Relaxed structures from a DFT study of As on Bi's site in BiSbTe3 (P2/m)

They can include metastable forms and reference structures, such as a clean host or a free molecule. Learned potentials proposed many of the starting structures, and made any amorphous part.

A periodic cell (AsBi9Sb10Te30), relaxed in r2SCAN+rVV10 with forces of up to 0.20 eV/Å left:
50
Lattice="-7.5259 8.6777 0.0044 5.0161 4.3389 10.3884 2.5098 8.6777 -10.3928" pbc="T T T"
Sb 1.295 10.812 -8.445
Bi -2.476 13.062 -8.387
Te 3.845 10.654 -6.771
Te -3.687 15.391 -6.77
Te 0.096 8.665 -6.715
Te 0.123 12.984 -6.711
Te -1.213 6.503 -3.759
Te -1.207 10.845 -3.755
Te 2.422 8.678 -3.691
Te -5.093 13.045 -3.693
Te 2.459 12.988 -3.7
Te -1.222 15.145 -3.731
Sb 1.237 6.493 -1.993
Bi -2.501 8.666 -2.033
Sb -6.304 10.831 -2.01
Sb 1.239 10.824 -1.992
Bi -2.525 12.965 -1.977
Bi 5.055 12.996 -1.992
Sb 1.238 15.152 -2.006
Bi -2.498 17.335 -2.023
Te -0.01 4.34 -0.006
Te 3.761 6.506 0.007
Te -3.804 6.568 0.024
Te -7.449 8.672 0.026
Te 0 8.678 0.005
Te -3.797 10.79 0.044
Te 3.764 10.842 0.017
Te 0.001 13.004 0.01
Te 3.761 15.179 0.014
Te 0.018 17.347 -0.011
Sb 6.305 10.893 1.943
Bi 2.52 4.335 1.999
Sb -1.286 6.5 1.96
As -5.017 8.698 2.042
Sb -1.292 10.858 1.953
Sb -1.227 15.209 2.004
Bi 2.485 8.682 2.061
Bi 2.478 13.025 2.053
Te -2.638 8.67 3.573
Te 5.142 8.691 3.682
Te -2.424 13.014 3.686
Te 1.178 6.488 3.752
Te 1.164 10.834 3.765
Te 1.217 15.229 3.763
Te 3.786 6.523 6.646
Te -3.72 10.84 6.647
Te -0.121 8.671 6.681
Te -0.095 13.03 6.686
Bi 2.489 8.698 8.388
Sb -1.272 10.828 8.391

A periodic cell (AsBi19Sb20Te60), relaxed in r2SCAN+rVV10:
100
Lattice="10.0357 4.3389 -10.3972 -2.5098 13.0166 10.3928 12.5419 4.3389 10.384" pbc="T T T"
Te 11.345 6.329 -6.775
Te 7.608 4.343 -6.743
Te 6.33 6.478 -3.751
Te 13.872 6.513 -3.759
Te 9.972 4.34 -3.694
Te 9.983 8.637 -3.72
Bi 5.006 4.301 -1.996
Sb 8.761 6.508 -2.01
Sb 16.295 6.516 -2.022
Bi 12.557 8.682 -2.044
Sb 8.765 10.847 -2.03
Te 7.522 13.01 -0.051
Te 3.727 2.11 0.003
Te 7.517 4.331 -0.001
Te 3.761 6.509 -0.009
Te 11.283 6.512 0.005
Te 7.529 8.682 -0.018
Te 15.057 8.684 -0.017
Te 11.286 10.854 -0.017
Sb 21.355 10.808 1.906
Sb 6.305 15.236 1.92
Sb 13.758 15.184 1.915
Bi 2.523 4.307 1.974
Bi 10.008 4.329 2.03
Sb 6.284 6.521 1.986
Sb 13.805 6.505 1.976
Bi 2.494 8.67 2.03
Bi 10.016 8.692 2.027
Bi 17.544 8.678 2.012
Sb 13.81 10.847 1.979
Sb 6.288 10.867 1.99
Bi 17.554 13.033 2.033
Bi 10.043 13.052 1.963
As 10.026 17.362 2.099
Te 12.602 13.029 3.649
Te 8.833 15.373 3.613
Te 12.383 17.362 3.56
Te 5.081 4.347 3.663
Te 1.193 6.473 3.74
Te 8.709 6.52 3.747
Te 16.242 6.513 3.737
Te 5.087 8.693 3.682
Te 12.611 8.69 3.675
Te 8.716 10.897 3.735
Te 16.239 10.854 3.739
Te 5.117 13.048 3.668
Te 20.164 12.993 3.664
Te 16.195 15.205 3.731
Te 3.821 6.524 6.644
Te 11.351 6.508 6.617
Te 3.831 10.845 6.616
Te 11.354 10.856 6.616
Te 3.832 15.195 6.62
Te 11.359 15.188 6.638
Te 18.88 15.173 6.595
Te 7.479 4.343 6.705
Te -0.061 8.671 6.681
Te 7.459 8.68 6.678
Te 14.989 8.676 6.678
Te 7.479 13.043 6.672
Te 14.983 13.016 6.681
Te 14.952 17.353 6.662
Bi 10.043 8.691 8.342
Bi 2.521 13.023 8.328
Bi 17.577 13.013 8.336
Bi 17.563 17.351 8.315
Bi 10.095 4.346 8.392
Sb 6.254 6.507 8.363
Sb 13.784 6.516 8.356
Bi 2.5 8.728 8.394
Sb -1.269 10.846 8.358
Sb 6.264 10.858 8.368
Sb 13.781 10.852 8.37
Bi 10.048 13.025 8.356
Sb 6.26 15.191 8.376
Sb 13.783 15.184 8.389
Bi 10.047 17.359 8.366
Te 8.79 6.521 10.39
Te 5.024 8.702 10.384
Te 12.544 8.675 10.358
Te 8.777 10.85 10.377
Te 1.22 10.907 10.39
Te -2.443 13.016 10.397
Te 5.009 13.02 10.367
Te 12.546 13.015 10.378
Te 8.776 15.19 10.383
Te 16.306 15.185 10.373
Te 12.552 17.36 10.386
Te 16.32 19.523 10.376
Sb 3.718 15.196 12.322
Sb 11.302 10.831 12.381
Bi 7.492 13.016 12.419
Sb 11.297 15.184 12.37
Bi 15.055 17.353 12.416
Te 10.096 13.015 14.065
Te 6.159 15.176 14.129
Te 13.729 15.188 14.132
Te 10.096 17.359 14.066
Te 8.837 15.188 17.003
Te 12.474 17.355 17.052

A periodic cell (AsBi9Sb10Te30), relaxed in HSE06 with forces of up to 0.11 eV/Å left:
50
Lattice="-7.5259 8.6777 0.0044 5.0161 4.3389 10.3884 2.5098 8.6777 -10.3928" pbc="T T T"
Sb 1.288 10.811 -8.461
Bi -2.468 13.068 -8.402
Te 0.106 8.662 -6.754
Te 0.127 12.984 -6.753
Te -3.677 15.413 -6.816
Te -1.21 6.5 -3.719
Te 2.418 8.677 -3.654
Te -1.204 10.843 -3.714
Te -5.107 13.034 -3.651
Te 2.452 12.998 -3.652
Te -1.217 15.143 -3.691
Sb 1.239 6.492 -1.992
Bi -2.497 8.663 -2.02
Sb -6.308 10.821 -2.015
Sb 1.239 10.822 -1.993
Bi -2.533 12.958 -1.954
Bi 5.068 12.993 -1.975
Sb 1.23 15.153 -2.01
Bi -2.493 17.332 -2.011
Te -0.014 4.344 -0.003
Te 3.757 6.504 0.009
Te -3.8 6.557 0.017
Te -7.452 8.672 0.025
Te -0.001 8.679 0.008
Te -3.791 10.797 0.045
Te 3.77 10.845 0.017
Te 0.002 13.001 0.01
Te 3.764 15.181 0.022
Te 0.022 17.346 -0.012
Sb -1.29 6.499 1.95
Sb -1.296 10.867 1.941
Sb 6.302 10.902 1.932
Bi 2.525 4.336 1.986
Bi 2.477 13.026 2.044
Sb -1.228 15.219 2.006
As -5.02 8.702 2.06
Bi 2.48 8.69 2.052
Te -2.665 8.67 3.526
Te 1.337 1.954 3.578
Te 5.143 8.694 3.649
Te -2.417 13.015 3.648
Te 1.17 6.495 3.708
Te 1.166 10.838 3.727
Te 1.209 15.227 3.722
Te 3.792 6.519 6.685
Te -0.117 8.67 6.723
Te -3.71 10.837 6.685
Te -0.096 13.029 6.717
Bi 2.49 8.699 8.41
Sb -1.269 10.82 8.393

A periodic cell (AsBi9Sb10Te30), relaxed in DD-RSH-CAM:
50
Lattice="-7.5259 8.6777 0.0044 5.0161 4.3389 10.3884 2.5098 8.6777 -10.3928" pbc="T T T"
Sb 1.29 10.812 -8.453
Bi -2.469 13.066 -8.386
Te 3.848 10.634 -6.789
Te -3.677 15.41 -6.79
Te 0.109 8.66 -6.729
Te 0.13 12.983 -6.726
Te -1.214 6.5 -3.749
Te 2.415 8.68 -3.679
Te -1.208 10.845 -3.745
Te -5.108 13.038 -3.676
Te 2.452 12.996 -3.679
Te -1.223 15.141 -3.719
Sb 1.237 6.494 -1.996
Bi -2.499 8.664 -2.034
Sb -6.309 10.826 -2.019
Sb 1.238 10.825 -1.997
Bi -2.533 12.959 -1.968
Bi 5.063 12.994 -1.988
Sb 1.231 15.154 -2.014
Bi -2.497 17.333 -2.023
Te -0.012 4.342 -0.005
Te 3.758 6.505 0.009
Te -3.804 6.565 0.022
Te -7.446 8.671 0.027
Te 0 8.679 0.007
Te -3.795 10.79 0.05
Te 3.768 10.845 0.016
Te 0.002 13.003 0.009
Te 3.761 15.18 0.019
Te 0.021 17.344 -0.012
Sb -1.293 10.862 1.95
Sb 6.304 10.896 1.939
Bi 2.523 4.335 2
Sb -1.287 6.5 1.957
Sb -1.227 15.213 2.009
As -5.017 8.701 2.06
Bi 2.484 8.688 2.064
Bi 2.481 13.026 2.056
Te -2.654 8.668 3.55
Te 1.174 6.493 3.741
Te 5.146 8.692 3.673
Te -2.415 13.011 3.674
Te 1.169 10.837 3.758
Te 1.213 15.227 3.753
Te 3.785 6.523 6.657
Te -0.121 8.672 6.697
Te -3.713 10.838 6.657
Te -0.098 13.031 6.692
Bi 2.486 8.7 8.396
Sb -1.269 10.824 8.388
